Computed values

| Compound | Symmetry | Theory | Cell volume per atom [Å^3/atom] |
|---|---|---|---|
| Ti2Ni3Pd3 | C222 | DFT-LDA | 12.7 |